Simulation summary

DD-PBE0 run on interstitial H in amorphous In-W-Zn oxide (In:W:Zn = 3:1:2), mean over samples, Fermi level at the conduction band minimum, against ½H2 (remark: a learned potential made the glass; the activation energy is too high, to judge by measurements on In-Ga-Zn oxides) finished: sum of the lowest formation energy and the long-range migration barrier, charge +1 = 0.95 eV
HSE06 run on interstitial H in amorphous In2O3 (in cells of 150 atoms), 150-atom sample no. 6, Fermi level at the conduction band minimum, against ½H2 (remark: a learned potential made the glass; the activation energy is too high, to judge by measurements on In-Ga-Zn oxides) finished: sum of the lowest formation energy and the long-range migration barrier, charge +1 = -0.30 eV
DD-PBE0 run on H interstitial in amorphous In-Zn-O (In:Zn = 1:2), 156-atom sample no. 6, Fermi level at the conduction band minimum, against ½H2 (remark: a learned potential made the glass; the activation energy is too high, to judge by measurements) finished: sum of the lowest formation energy and the long-range migration barrier, charge +1 = 0.38 eV
HSE06 (relaxed in HSE06) run on interstitial H in amorphous In-Ga-Zn oxide (In:Ga:Zn = 1:3:6), 154-atom sample no. 1, Fermi level at the conduction band minimum, against ½H2 (remark: a learned potential made the glass; the activation energy is too high, to judge by measurements) finished: sum of the lowest formation energy and the long-range migration barrier, charge +1 = 0.39 eV